DFT results

At the DFT (r2SCAN) level, silver interstitial in amorphous ZrSiO₄ (in the +1 charge state, mean over the most stable site of each cell) (remark: this method missed its lab check; a learned potential made the glass) shows a nearest-neighbour distance from Ag of 2.26 Å.
At the DFT (r2SCAN) level, an extra silver atom in amorphous hydrogenated silicon carbide (a-SiC:H) with H content of 42% (in the -1 charge state, mean over the most stable site of each cell) (remark: this method missed its lab check; the glass is a bond-switching model) shows a nearest-neighbour distance from Ag of 1.90 Å.